Simulation summary

| formula | space group | case | functional | minimum direct G0W0 band gap (r2SCAN starting point) [eV] | E$_g$,dir − E$_g$ (G0W0 on r2SCAN) [eV] |
|---|---|---|---|---|---|
| InGaTe5 | I-4 | start: r²SCAN | G0W0 from r2SCAN | 1.60 | 0.00 |